First-principles data

compound & symmetry & system & method & remark & result \\
\hline
wurtzite InN & P63mc & vacancy on N's site, charge +3, no free-carrier scattering, 1e20 defects/cm³, averaged over directions & PBEsol (partly with r2SCAN force constants) + T-matrix and Boltzmann transport & the same calculation in r2SCAN missed its lab check on dopants that give free carriers; the defect's scattering is probably a little low; the host's gap nearly or wholly closes in this functional; a lower structure may have been missed; this charge state may not be the stable one & reduction of the lattice thermal conductivity at 300 K 66 %; added thermal resistivity at 300 K 17 m K/kW \\
monoclinic Ga$_{2}$O$_{3}$ & - & C on the O site, threefold-coordinated O site (two tetrahedral Ga neighbors), +4 charge state, C relaxed off-site, resembling an interstitial-vacancy pair, free-carrier scattering neglected, defect concentration 1×10²⁰ cm⁻³, directionally averaged & PBEsol (partly with r2SCAN force constants) + T-matrix and Boltzmann transport & the same calculation in r2SCAN missed its lab check on dopants that give free carriers; the defect's scattering is probably a little low; probably a little high, from the phonon mesh; rough, as an atom is too loosely held to be harmonic & reduction of the lattice thermal conductivity at 300 K 52 %; added thermal resistivity at 300 K 63 m K/kW \\
cubic BN & - & interstitial Al atom, defects of charge +3 at 1 × 10²⁰ cm⁻³, no scattering by free electrons or holes & HSE06 (partly with r2SCAN force constants) + T-matrix and Boltzmann transport & the same calculation in r2SCAN missed its lab check on dopants that give free carriers; the defect's scattering is probably a little low & reduction of the lattice thermal conductivity at 300 K 66 %; added thermal resistivity at 300 K 2.1 m K/kW \\
wurtzite AlN & P6$_{3}$mc, No. 186 & Ta on the Al site, charge state +2, free-carrier scattering neglected, defect concentration 1 × 10²⁰ cm⁻³, directionally averaged & r2SCAN + T-matrix and Boltzmann transport & this method missed its lab check on dopants that give free carriers; the defect's scattering is probably a little low & reduction of the lattice thermal conductivity at 300 K 70 %; added thermal resistivity at 300 K 6.7 m K/kW \\
c-Si & - & interstitial N atom, 1 × 10²⁰ cm⁻³ neutral defects, each with 1 unpaired spin & r2SCAN + T-matrix and Boltzmann transport & this method missed its lab check; leaves out scattering by the defect's spin or reorientation & reduction of the lattice thermal conductivity at 300 K 39 %; added thermal resistivity at 300 K 3.9 m K/kW \\
3C-SiC & F$\bar{4}$3m, No. 216 & interstitial Al atom, defects of charge +3 at 1 × 10²⁰ cm⁻³, no scattering by free electrons or holes & HSE06 (partly with r2SCAN force constants) + T-matrix and Boltzmann transport & the same calculation in r2SCAN missed its lab check on dopants that give free carriers; the defect's scattering is probably a little low; may not be converged in the phonon mesh & reduction of the lattice thermal conductivity at 300 K 45 %; added thermal resistivity at 300 K 1.5 m K/kW \\
rutile GeO$_{2}$ & P4$_{2}$/mnm, No. 136 & C on the O site, defect charge q = 0, n$_{def}$ = 1 × 10^20 cm^-3, orientation-averaged & r2SCAN + T-matrix and Boltzmann transport & this method missed its lab check; the change in the bonds probably reaches beyond the atoms calculated & reduction of the lattice thermal conductivity at 300 K 13 %; added thermal resistivity at 300 K 2.9 m K/kW \\
zinc-blende AlP & F$\bar{4}$3m, No. 216 & Sb on the Al site, defects of charge +2 at 1 × 10²⁰ cm⁻³, no scattering by free electrons or holes & HSE06 (partly with r2SCAN force constants) + T-matrix and Boltzmann transport & the same calculation in r2SCAN missed its lab check on dopants that give free carriers; the defect's scattering is probably a little low & reduction of the lattice thermal conductivity at 300 K 59 %; added thermal resistivity at 300 K 14 m K/kW \\
cubic BAs & - & Y on the B site, neutral, off-site Y, vacancy–interstitial-like, defect concentration 1×10²⁰ cm⁻³ & PBEsol (partly with r2SCAN force constants) + T-matrix and Boltzmann transport & the same calculation in r2SCAN missed its lab check; from a small supercell, whose images affect the defect strongly & reduction of the lattice thermal conductivity at 300 K 93 %; added thermal resistivity at 300 K 10 m K/kW \\
cubic BP & - & C on the P site, defects of charge -1 at 1 × 10²⁰ cm⁻³, no scattering by free electrons or holes & PBEsol (partly with r2SCAN force constants) + T-matrix and Boltzmann transport & the same calculation in r2SCAN missed its lab check on dopants that give free carriers; from a small supercell, whose images affect the defect strongly & reduction of the lattice thermal conductivity at 300 K 25 %; added thermal resistivity at 300 K 0.67 m K/kW \\
zinc-blende GaSb & F-43m & Te on Sb's site, charge +1, no free-carrier scattering, 1e20 defects/cm³ & r2SCAN + T-matrix and Boltzmann transport & this method missed its lab check on dopants that give free carriers; the defect's scattering is probably a little low & reduction of the lattice thermal conductivity at 300 K 11 %; added thermal resistivity at 300 K 3.4 m K/kW \\
zinc-blende AlAs & F$\bar{4}$3m, No. 216 & O on the As site, q = +1, O relaxed off-site, no electron–phonon scattering, defect density 1e20 cm⁻³ & PBEsol (partly with r2SCAN force constants) + T-matrix and Boltzmann transport & the same calculation in r2SCAN missed its lab check on dopants that give free carriers; the defect's scattering is probably a little low & reduction of the lattice thermal conductivity at 300 K 63 %; added thermal resistivity at 300 K 24 m K/kW \\
C & Fd$\bar{3}$m, No. 227 & substitutional In atom, defects of charge -1 at 1 × 10²⁰ cm⁻³, no scattering by free electrons or holes & PBEsol (partly with r2SCAN force constants) + T-matrix and Boltzmann transport & the same calculation in r2SCAN missed its lab check on dopants that give free carriers; from a small supercell, whose images affect the defect strongly & reduction of the lattice thermal conductivity at 300 K 80 %; added thermal resistivity at 300 K 1.7 m K/kW \\
zinc-blende Ge$_{0.5}$Si$_{0.5}$ & F$\bar{4}$3m, No. 216 & Ta on the Ge site, ordered configuration, -1 charge state, 2 unpaired spins, carrier scattering excluded, defect density 1e20 cm⁻³ & r2SCAN + T-matrix and Boltzmann transport & this method missed its lab check on dopants that give free carriers; leaves out scattering by the defect's spin or reorientation; the real, disordered material conducts heat much less well & reduction of the lattice thermal conductivity at 300 K 70 %; added thermal resistivity at 300 K 18 m K/kW \\
periclase (MgO) & - & Pt on the Mg site, neutral defect with 2 unpaired electrons, concentration 1 × 10²⁰ cm⁻³ & PBEsol (partly with r2SCAN force constants) + T-matrix and Boltzmann transport & the same calculation in r2SCAN missed its lab check; leaves out scattering by the defect's spin or reorientation & reduction of the lattice thermal conductivity at 300 K 31 %; added thermal resistivity at 300 K 8.1 m K/kW \\
ZnInGaO$_{4}$ & R3m, No. 160 & La on the Ga site, ordered structural model, uncharged defects at 1 × 10²⁶ m⁻³, orientation-averaged & HSE06 (partly with r2SCAN force constants) + T-matrix and Boltzmann transport & the same calculation in r2SCAN missed its lab check; the real, disordered material conducts heat much less well; probably a little high, from the phonon mesh & reduction of the lattice thermal conductivity at 300 K 25 %; added thermal resistivity at 300 K 13 m K/kW \\
wurtzite ZnO & P63mc & Na on Zn's site, charge -1, no free-carrier scattering, 1e20 defects/cm³, averaged over directions & r2SCAN + T-matrix and Boltzmann transport & this method missed its lab check on dopants that give free carriers; the defect's scattering is probably a little low & reduction of the lattice thermal conductivity at 300 K 17 %; added thermal resistivity at 300 K 4.4 m K/kW \\
corundum (Al$_{2}$O$_{3}$) & - & As on the O site, charge state +5, off-site As (interstitial–vacancy-like), free-carrier scattering neglected, defect concentration 1×10²⁰ cm⁻³, directionally averaged & r2SCAN + T-matrix and Boltzmann transport & this method missed its lab check on dopants that give free carriers; the defect's scattering is probably a little low & reduction of the lattice thermal conductivity at 300 K 45 %; added thermal resistivity at 300 K 21 m K/kW \\
zinc-blende InAs & - & B on the In site, with 1 × 10²⁰ cm⁻³ of charge-neutral defects & r2SCAN + T-matrix and Boltzmann transport & this method missed its lab check; the host's gap nearly or wholly closes in this functional & reduction of the lattice thermal conductivity at 300 K 38 %; added thermal resistivity at 300 K 25 m K/kW \\
beta-Si$_{3}$N$_{4}$ & - & Er on the Si site, charge state -1, free-carrier scattering neglected, defect concentration 1 × 10²⁰ cm⁻³, directionally averaged & r2SCAN + T-matrix and Boltzmann transport & this method missed its lab check on dopants that give free carriers; the defect's scattering is probably a little low; this method makes the pure crystal's conductivity far too high; a defect's relative effect may be much too large & reduction of the lattice thermal conductivity at 300 K 76 % \\
ZnTe & F-43m & Cd on Zn's site, neutral, 1e20 defects/cm³ & PBEsol (partly with r2SCAN force constants) + T-matrix and Boltzmann transport & the same calculation in r2SCAN missed its lab check; a lower structure may have been missed; this charge state may not be the stable one & reduction of the lattice thermal conductivity at 300 K 24 %; added thermal resistivity at 300 K 15 m K/kW \\
α-GaN & - & F on the N site, charge state +2, free-carrier scattering neglected, defect concentration 1 × 10²⁰ cm⁻³, directionally averaged & HSE06 (partly with r2SCAN force constants) + T-matrix and Boltzmann transport & the same calculation in r2SCAN missed its lab check on dopants that give free carriers; the defect's scattering is probably a little low & reduction of the lattice thermal conductivity at 300 K 50 %; added thermal resistivity at 300 K 4.3 m K/kW \\
bixbyite In2O3 & Ia-3 & Zr on In's site, C2-symmetric In site, charge +1, no free-carrier scattering, 1e20 defects/cm³ & PBEsol (partly with r2SCAN force constants) + T-matrix and Boltzmann transport & the same calculation in r2SCAN missed its lab check on dopants that give free carriers; the defect's scattering is probably a little low & reduction of the lattice thermal conductivity at 300 K 2.5 %; added thermal resistivity at 300 K 2.0 m K/kW \\
alpha-BeO & - & S on the O site, defect charge q = 0, n$_{def}$ = 1 × 10^20 cm^-3, orientation-averaged & r2SCAN + T-matrix and Boltzmann transport & this method missed its lab check & reduction of the lattice thermal conductivity at 300 K 40 %; added thermal resistivity at 300 K 1.9 m K/kW \\